DFT-r2SCAN predicts that the (-231) surface of Ca6Ta7N14 [P-1] has a surface energy of 0.96 J/m2.

a fit to the RPA's screening (on r²SCAN's bands) predicts that MgBeTe2 [I-42d] has an inverse range of the screening of 1.15 Å⁻¹.

r²SCAN+rVV10 predicts that the (001) surface of TlNbI3Br2Cl [P1] (remark: may be polar) has a surface energy of 0.17 J/m2.

DFT-r2SCAN predicts that the (111) surface of Ta4CN [C2/m] has a work function of 4.04 eV.

r²SCAN+rVV10 predicts that BaMgZnP2 [P3m1] has a density of 4.12 g/cm³, an energy above competing phases of 30 meV/atom and a cohesive energy of 3.53 eV/atom.

DFT-HSE06 predicts that CuPt2TiO7 [P-1] (remark: the magnetic order is undecided) has a magnetic moment of 0.00 μB/atom.

r²SCAN+U predicts that La3TiO6 [Cmc21] (remark: the magnetic order is undecided) has a magnetic moment of 0.10 μB/atom.

DFT-HSE06 predicts that Sr2AuP [Fm-3m] has a calculated least direct gap of 1.34 eV.